Simulation summary

Compound; Symmetry; Theory; Result
Sr3P4O13; #2; r2SCAN; "average Bader charge of Sr 1.72 e; average Bader charge of P 3.87 e; average Bader charge of O -1.59 e"
SrZnSb2 (strontium zinc antimonide); #129; r2SCAN+rVV10; "average Bader charge of Sr 1.39 e; average Bader charge of Zn 0.29 e; average Bader charge of Sb -0.84 e"
Ba-Sr-Ca-Cu compound Ba2SrCaCu; #123; r2SCAN; "average Bader charge of Ba 0.81 e; average Bader charge of Sr -0.28 e; average Bader charge of Ca 0.57 e; average Bader charge of Cu -1.92 e"
KCuH2Se2O6Cl; #13; r2SCAN+U; "average Bader charge of K 0.89 e; average Bader charge of Cu 1.25 e; average Bader charge of H 0.65 e; average Bader charge of Se 2.08 e; average Bader charge of Cl -0.76 e; average Bader charge of O -1.14 e"
Na2CeCu2S4 (sodium cerium copper sulfide); #12; r2SCAN; "average Bader charge of Na 0.88 e; average Bader charge of Ce 1.88 e; average Bader charge of Cu 0.46 e; average Bader charge of S -1.14 e"
Cs3Pb2CuCl9 (cesium lead copper chloride); #12; r2SCAN+U+rVV10; "average Bader charge of Cs 0.89 e; average Bader charge of Pb 1.32 e; average Bader charge of Cu 1.01 e; average Bader charge of Cl -0.70 e"
LaRuAl5; P4/mmm; r2SCAN; "average Bader charge of La 1.00 e; average Bader charge of Ru -4.34 e; average Bader charge of Al 0.67 e"
AgPuSe2 (silver plutonium selenide); #113; r2SCAN+rVV10; "average Bader charge of Ag 0.27 e; average Bader charge of Pu 1.72 e; average Bader charge of Se -1.00 e"
Cs2Ni3PuF12 (cesium nickel plutonium fluoride); #12; r2SCAN+U; "average Bader charge of Cs 0.94 e; average Bader charge of Ni 1.50 e; average Bader charge of Pu 2.76 e; average Bader charge of F -0.76 e"
Cs3NaTc2O8 (cesium sodium technetium oxide); #12; r2SCAN; "average Bader charge of Cs 0.88 e; average Bader charge of Na 0.91 e; average Bader charge of Tc 2.32 e; average Bader charge of O -1.02 e"
Bi2RuO6; C2/m; r2SCAN; "average Bader charge of Bi 2.04 e; average Bader charge of Ru 2.23 e; average Bader charge of O -1.05 e"
Gd2SnS5 (gadolinium tin sulfide); #55; r2SCAN; "average Bader charge of Gd 1.94 e; average Bader charge of Sn 1.70 e; average Bader charge of S -1.12 e"
Ti10Sn6B (titanium tin boride); #162; r2SCAN; "average Bader charge of Ti 1.13 e; average Bader charge of Sn -1.54 e; average Bader charge of B -2.02 e"
Sc-Ru-Sn compound Sc8Ru2Sn; #44; r2SCAN; "average Bader charge of Sc 1.27 e; average Bader charge of Ru -3.79 e; average Bader charge of Sn -2.56 e"
Na-Pd-In compound Na3Pd3In2; #189; r2SCAN; "average Bader charge of Na 0.74 e; average Bader charge of Pd -0.97 e; average Bader charge of In 0.34 e"
Fr2LiRh3F12 (francium lithium rhodium fluoride); #166; r2SCAN; "average Bader charge of Fr 0.96 e; average Bader charge of Li 0.93 e; average Bader charge of Rh 1.69 e; average Bader charge of F -0.66 e"
C4H21NO6; #11; r2SCAN+rVV10; "average Bader charge of C 0.17 e; average Bader charge of H 0.39 e; average Bader charge of O -1.29 e; average Bader charge of N -1.12 e"
Sc-Ni-Ga-Al compound ScNi4Ga2Al; #166; r2SCAN; "average Bader charge of Sc 1.51 e; average Bader charge of Ni -0.86 e; average Bader charge of Ga 0.04 e; average Bader charge of Al 1.83 e"
Ba8Au2P (barium gold phosphide); #12; r2SCAN; "average Bader charge of Ba 0.74 e; average Bader charge of Au -1.96 e; average Bader charge of P -2.00 e"
SrSb2F12; #5; r2SCAN+rVV10; "average Bader charge of Sr 1.77 e; average Bader charge of Sb 3.39 e; average Bader charge of F -0.71 e"
CaTa2O11P2; #15; r2SCAN; "average Bader charge of Ca 1.67 e; average Bader charge of Ta 3.12 e; average Bader charge of P 3.91 e; average Bader charge of O -1.43 e"
Sr4Mg3Pd2; C2/m; r2SCAN; "average Bader charge of Sr 1.10 e; average Bader charge of Mg 0.38 e; average Bader charge of Pd -2.77 e"
Y-Co-Zn compound Y3Co7Zn2; #166; r2SCAN; "average Bader charge of Y 1.56 e; average Bader charge of Co -0.59 e; average Bader charge of Zn -0.28 e"
Nb4SnC2N; P-6m2; r2SCAN; "average Bader charge of Nb 1.52 e; average Bader charge of Sn -0.63 e; average Bader charge of C -1.90 e; average Bader charge of N -1.65 e"